Calculated properties

[rev-vdW-DF2] Al(CH3CH(CH2)CH3)Cp adsorbed on Al-terminated Al3Ta(110): minimum adsorbate–surface Al–Ta distance = 2.72 angstrom, shortest adsorbate-surface Al-Al bond length = 2.77 angstrom, minimum adsorbate–surface C–Al distance = 2.42 angstrom, maximum Al–C bond distance in the adsorbate = 2.49 angstrom, longest C–C bond in the adsorbed species = 1.54 angstrom
[rev-vdW-DF2] AlEt3 adsorbed on bare θ-TaN(0001), ending in Ta, coverage 1.12 per nm², intact (remark: the surface is metastable, as it has a lower form): shortest Al-Ta bond length between adsorbate and surface = 2.77 angstrom